Calculated properties

r2SCAN meta-GGA run on hexagonal Yb5Si3 (P6_3/mcm) finished: elongation ratio of the Wulff shape = 1, flatness of the equilibrium crystal habit = 1.26, area-weighted mean surface energy from the Wulff construction = 0.98 J m⁻², formation energy of a 5 nm nanoparticle = -0.411 eV atom⁻¹, A({0001})/A_total from the Wulff construction = 4.9 %
r2SCAN meta-GGA run on tetragonal Fe6RhAl (P4/mmm) finished: elongation ratio of the Wulff shape = 1, flatness of the equilibrium crystal habit = 1.039, area-weighted mean surface energy from the Wulff construction = 2.35 J m⁻², formation energy of a 5 nm nanoparticle = 0.091 eV atom⁻¹, ECS sphericity = 0.97